## silver copper tantalum selenide AgCu2TaSe4 in No. 111, (103)-oriented surface
DFT-r2SCAN results
remark: may be polar
E_surf: 0.54 J/m²

## defect chalcopyrite cadmium gallium telluride in No. 82, neutral gallium-site vacancy (V(Ga))
r2SCAN+rVV10 results
change in net spin moment caused by a single vacancy: 1 Bohr magnetons

## hafnium zirconium cobalt arsenide HfZrCoAs in No. 11
DFT-r2SCAN results
net magnetization: 0.00 μ_B/atom

## Fe3 H4 Li12 Mg1 O32 P8 in No. 2
r2SCAN+U results
atomic volume: 9.4 Å^3/atom